First-principles data

[r2SCAN] WB/β-Ga2O3(001): areal energy density of the interface = 2.24 J m⁻²